Simulation summary

[r²SCAN] added Pb atom in a-Al₂O₃, total charge +2, sample mean over the set of cells (remark: a learned potential made the glass): Bader charge of Pb at the migration saddle point = 1.31 e, total magnetic moment at the transition state of migration = 0 μB, nearest-neighbor distance of Pb at the transition state of migration = 2.25 Å, network deformation energy of the glass in the activated state of the diffusion hop = 5.00 eV
[r²SCAN] W (Im3̄m), Pb solute atom at an W lattice site, coherent TB on (112),: Bader charge on Pb at the site closest to the fault plane = -0.25 e, nearest-neighbour distance of Pb at the site closest to the fault plane = 2.831 Å, QTAIM charge of Pb at a site remote from the fault = -0.26 e, shortest bond length of Pb in the bulk-like region away from the fault = 2.828 Å, V_rel (far from the fault) = 5.8 Å^3